First-principles data

Calculations on the surface reaction RuCl(CO)(a) → RuCl(a) + CO(a) on Al-terminated RuAl(100) with I preadsorbed at 5.6 atoms nm⁻² (surface cell area 1.07 nm²) with rev-vdW-DF2 (remark: the barrier may be too high, as the path starts above the reactants' lowest state; the saddle has no imaginary mode on a rigid slab; the surface itself rearranges) yield a Ru-C bond length in the transition state (breaking bond) of 2.37 Å, a net adsorbate charge at the transition state from Bader analysis of -2.23 e and a zero-point vibrational energy correction to the forward reaction barrier of -0.04 eV.

Calculations on the reaction RuCp2* → Ru(Cp)* + (Cp)* on Ru(0001) precovered with 3.8 NH per nm² (surface cell area 1.59 nm²) with rev-vdW-DF2 (remark: the saddle is mainly another motion than the bond's breaking) yield a Ru-C bond length in the transition state (breaking bond) of 2.19 Å, a magnitude of the imaginary frequency at the transition state in the rigid-slab approximation of 52 cm^-1, a net adsorbate charge at the transition state from Bader analysis of -0.26 e and a zero-point vibrational energy correction to the forward reaction barrier of -0.19 eV.